DFT results

According to ωB97M-V//ωB97X-D3(BJ), gaseous ZrCl3(NEtMe) (name: trichloro(ethylmethylamido)zirconium) has a N 2p weight in the hole orbital created by vertical ionization of 62 %, a H 1s weight in the hole orbital created by vertical ionization of 12 %, a Zr 4d weight in the hole orbital created by vertical ionization of 9 %, a C 2p weight in the hole orbital created by vertical ionization of 7 %, a Cl 3p weight in the hole orbital created by vertical ionization of 7 % and a hole-orbital RMS radius (vertical ionisation) of 1.7 Å.
At the ωB97M-V//ωB97X-D3(BJ) level, gaseous MgEt(NH2) (name: amido(ethyl)magnesium) shows a N 2p weight in the hole orbital created by vertical ionization of 98 % and a hole-orbital RMS radius (vertical ionisation) of 1.1 Å.
At the ωB97M-V//ωB97X-D3(BJ) level, gaseous BCl(NMe2)2 (name: chlorobis(dimethylamino)borane) shows a N 2p weight in the hole orbital created by vertical ionization of 76 %, a H 1s weight in the hole orbital created by vertical ionization of 18 % and a hole-orbital RMS radius (vertical ionisation) of 2.0 Å.
According to ωB97M-V//ωB97X-D3(BJ), gaseous BH(NMe2)2 (name: bis(dimethylamino)borane) has a N 2p weight in the hole orbital created by vertical ionization of 77 %, a H 1s weight in the hole orbital created by vertical ionization of 19 % and a hole-orbital RMS radius (vertical ionisation) of 2.0 Å.
According to ωB97M-V//ωB97X-D3(BJ), gaseous Me2NNH2 (name: 1,1-dimethylhydrazine) has a N 2p weight in the hole orbital created by vertical ionization of 69 %, a H 1s weight in the hole orbital created by vertical ionization of 20 %, a N 2s weight in the hole orbital created by vertical ionization of 6 % and a hole-orbital RMS radius (vertical ionisation) of 1.4 Å.
According to ωB97M-V//ωB97X-D3(BJ), gaseous ZrCl3(NH2) (name: amidotrichlorozirconium) has a N 2p weight in the hole orbital created by vertical ionization of 77 %, a Cl 3p weight in the hole orbital created by vertical ionization of 16 %, a Zr 4d weight in the hole orbital created by vertical ionization of 6 % and a hole-orbital RMS radius (vertical ionisation) of 1.7 Å.
According to ωB97M-V//ωB97X-D3(BJ), gaseous SiH(NH2)3 (name: triaminosilane) has a N 2p weight in the hole orbital created by vertical ionization of 98 % and a hole-orbital RMS radius (vertical ionisation) of 1.9 Å.
According to ωB97M-V//ωB97X-D3(BJ), gaseous HfF3(NMe2) (name: (dimethylamido)trifluorohafnium) has a N 2p weight in the hole orbital created by vertical ionization of 66 %, a H 1s weight in the hole orbital created by vertical ionization of 18 %, a Hf 5d weight in the hole orbital created by vertical ionization of 8 %, a C 2p weight in the hole orbital created by vertical ionization of 4 % and a hole-orbital RMS radius (vertical ionisation) of 1.5 Å.
According to ωB97M-V//ωB97X-D3(BJ), gaseous NH2 (name: amino radical) has a N 2p weight in the hole orbital created by vertical ionization of 79 %, a N 2s weight in the hole orbital created by vertical ionization of 16 %, a H 1s weight in the hole orbital created by vertical ionization of 4 % and a hole-orbital RMS radius (vertical ionisation) of 1.0 Å.
According to ωB97M-V//ωB97X-D3(BJ), gaseous SiCl3(NEtMe) (name: trichloro(ethylmethylamino)silane) has a N 2p weight in the hole orbital created by vertical ionization of 67 %, a H 1s weight in the hole orbital created by vertical ionization of 11 %, a C 2p weight in the hole orbital created by vertical ionization of 9 %, a Cl 3p weight in the hole orbital created by vertical ionization of 7 % and a hole-orbital RMS radius (vertical ionisation) of 1.7 Å.
At the ωB97M-V//ωB97X-D3(BJ) level, gaseous ZnCl(iPr-amd) (name: chloro(N,N'-diisopropylacetamidinato)zinc) shows a N 2p weight in the hole orbital created by vertical ionization of 86 %, a C 2p weight in the hole orbital created by vertical ionization of 8 % and a hole-orbital RMS radius (vertical ionisation) of 1.9 Å.
At the ωB97M-V//ωB97X-D3(BJ) level, gaseous ScCl2(NCO) (name: dichloro(isocyanato)scandium) shows a N 2p weight in the hole orbital created by vertical ionization of 53 %, an O 2p weight in the hole orbital created by vertical ionization of 30 %, a Cl 3p weight in the hole orbital created by vertical ionization of 13 % and a hole-orbital RMS radius (vertical ionisation) of 2.0 Å.
According to ωB97M-V//ωB97X-D3(BJ), gaseous WCl5(NEtMe) (name: pentachloro(ethylmethylamido)tungsten) has a N 2p weight in the hole orbital created by vertical ionization of 46 %, a Cl 3p weight in the hole orbital created by vertical ionization of 27 %, a W 5d weight in the hole orbital created by vertical ionization of 12 %, a H 1s weight in the hole orbital created by vertical ionization of 8 %, a C 2p weight in the hole orbital created by vertical ionization of 6 % and a hole-orbital RMS radius (vertical ionisation) of 2.1 Å.
According to ωB97M-V//ωB97X-D3(BJ), gaseous GeCl3(NEt2) (name: trichloro(diethylamino)germane) has a N 2p weight in the hole orbital created by vertical ionization of 68 %, a C 2p weight in the hole orbital created by vertical ionization of 11 %, a H 1s weight in the hole orbital created by vertical ionization of 10 %, a Cl 3p weight in the hole orbital created by vertical ionization of 6 % and a hole-orbital RMS radius (vertical ionisation) of 1.6 Å.
At the ωB97M-V//ωB97X-D3(BJ) level, gaseous SiCl(NMe2)3 (name: chlorotris(dimethylamino)silane) shows a N 2p weight in the hole orbital created by vertical ionization of 71 %, a H 1s weight in the hole orbital created by vertical ionization of 18 %, a C 2p weight in the hole orbital created by vertical ionization of 4 % and a hole-orbital RMS radius (vertical ionisation) of 1.8 Å.
At the ωB97M-V//ωB97X-D3(BJ) level, gaseous Si(NH2)(NMe2)3 (name: aminotris(dimethylamino)silane) shows a N 2p weight in the hole orbital created by vertical ionization of 76 %, a H 1s weight in the hole orbital created by vertical ionization of 17 % and a hole-orbital RMS radius (vertical ionisation) of 2.1 Å.
According to ωB97M-V//ωB97X-D3(BJ), gaseous TiF3(NH2) (name: amidotrifluorotitanium) has a N 2p weight in the hole orbital created by vertical ionization of 83 %, a Ti 3d weight in the hole orbital created by vertical ionization of 10 %, a F 2p weight in the hole orbital created by vertical ionization of 6 % and a hole-orbital RMS radius (vertical ionisation) of 1.2 Å.
According to ωB97M-V//ωB97X-D3(BJ), gaseous AlH2(hmds) (name: (bis(trimethylsilyl)amido)dihydridoaluminium) has a N 2p weight in the hole orbital created by vertical ionization of 59 %, a C 2p weight in the hole orbital created by vertical ionization of 24 %, a H 1s weight in the hole orbital created by vertical ionization of 8 % and a hole-orbital RMS radius (vertical ionisation) of 2.1 Å.
According to ωB97M-V//ωB97X-D3(BJ), gaseous Ge(NH2)4 (name: tetraaminogermane) has a N 2p weight in the hole orbital created by vertical ionization of 98 % and a hole-orbital RMS radius (vertical ionisation) of 2.1 Å.
At the ωB97M-V//ωB97X-D3(BJ) level, gaseous MgH(NH2) (name: amidohydridomagnesium) shows a N 2p weight in the hole orbital created by vertical ionization of 98 % and a hole-orbital RMS radius (vertical ionisation) of 1.1 Å.
According to ωB97M-V//ωB97X-D3(BJ), gaseous HNMe2 (name: dimethylamine) has a N 2p weight in the hole orbital created by vertical ionization of 71 %, a H 1s weight in the hole orbital created by vertical ionization of 18 %, a N 2s weight in the hole orbital created by vertical ionization of 5 %, a C 2p weight in the hole orbital created by vertical ionization of 4 % and a hole-orbital RMS radius (vertical ionisation) of 1.4 Å.
According to ωB97M-V//ωB97X-D3(BJ), gaseous WF6(NHMe2) (name: (dimethylamine)hexafluorotungsten) has a N 2p weight in the hole orbital created by vertical ionization of 48 %, a H 1s weight in the hole orbital created by vertical ionization of 16 %, a F 2p weight in the hole orbital created by vertical ionization of 14 %, a C 2p weight in the hole orbital created by vertical ionization of 10 %, a W 5d weight in the hole orbital created by vertical ionization of 5 % and a hole-orbital RMS radius (vertical ionisation) of 1.8 Å.
According to ωB97M-V//ωB97X-D3(BJ), gaseous Ni(iPr-amd) (name: (N,N'-diisopropylacetamidinato)nickel) has a N 2p weight in the hole orbital created by vertical ionization of 51 %, a Ni 3d weight in the hole orbital created by vertical ionization of 41 % and a hole-orbital RMS radius (vertical ionisation) of 1.7 Å.
At the ωB97M-V//ωB97X-D3(BJ) level, gaseous NMe2 (name: dimethylaminyl radical) (remark: spin-contaminated) shows a N 2p weight in the hole orbital created by vertical ionization of 74 %, a H 1s weight in the hole orbital created by vertical ionization of 20 %, a C 2p weight in the hole orbital created by vertical ionization of 4 % and a hole-orbital RMS radius (vertical ionisation) of 1.4 Å.
At the ωB97M-V//ωB97X-D3(BJ) level, gaseous Nb(NMe2)5 (name: pentakis(dimethylamido)niobium) shows a N 2p weight in the hole orbital created by vertical ionization of 76 %, a H 1s weight in the hole orbital created by vertical ionization of 16 % and a hole-orbital RMS radius (vertical ionisation) of 2.2 Å.
At the ωB97M-V//ωB97X-D3(BJ) level, gaseous BH2(NEt2) (name: (diethylamino)borane) shows a N 2p weight in the hole orbital created by vertical ionization of 59 %, a C 2p weight in the hole orbital created by vertical ionization of 16 %, a B 2p weight in the hole orbital created by vertical ionization of 15 %, a H 1s weight in the hole orbital created by vertical ionization of 8 % and a hole-orbital RMS radius (vertical ionisation) of 1.6 Å.
According to ωB97M-V//ωB97X-D3(BJ), gaseous NiPr (name: isopropylnitrene) has a N 2p weight in the hole orbital created by vertical ionization of 74 %, a C 2p weight in the hole orbital created by vertical ionization of 21 % and a hole-orbital RMS radius (vertical ionisation) of 1.4 Å.
According to ωB97M-V//ωB97X-D3(BJ), gaseous NH2OH (name: hydroxylamine) has a N 2p weight in the hole orbital created by vertical ionization of 69 %, an O 2p weight in the hole orbital created by vertical ionization of 18 %, a N 2s weight in the hole orbital created by vertical ionization of 7 % and a hole-orbital RMS radius (vertical ionisation) of 1.2 Å.
At the ωB97M-V//ωB97X-D3(BJ) level, gaseous ZnMe(NiPr2) (name: (diisopropylamido)(methyl)zinc) shows a N 2p weight in the hole orbital created by vertical ionization of 76 %, a C 2p weight in the hole orbital created by vertical ionization of 10 %, a H 1s weight in the hole orbital created by vertical ionization of 8 % and a hole-orbital RMS radius (vertical ionisation) of 1.6 Å.
According to ωB97M-V//ωB97X-D3(BJ), gaseous ZrH(NHMe)3 (name: hydridotris(methylamido)zirconium) has a N 2p weight in the hole orbital created by vertical ionization of 74 %, a H 1s weight in the hole orbital created by vertical ionization of 14 %, a Zr 4d weight in the hole orbital created by vertical ionization of 7 % and a hole-orbital RMS radius (vertical ionisation) of 1.6 Å.
According to ωB97M-V//ωB97X-D3(BJ), gaseous ZnMe(hmds) (name: (bis(trimethylsilyl)amido)(methyl)zinc) has a N 2p weight in the hole orbital created by vertical ionization of 68 %, a C 2p weight in the hole orbital created by vertical ionization of 22 % and a hole-orbital RMS radius (vertical ionisation) of 1.9 Å.
According to ωB97M-V//ωB97X-D3(BJ), gaseous SiH2=NH (name: silanimine) has a N 2p weight in the hole orbital created by vertical ionization of 79 %, a H 1s weight in the hole orbital created by vertical ionization of 10 %, a N 2s weight in the hole orbital created by vertical ionization of 7 % and a hole-orbital RMS radius (vertical ionisation) of 1.3 Å.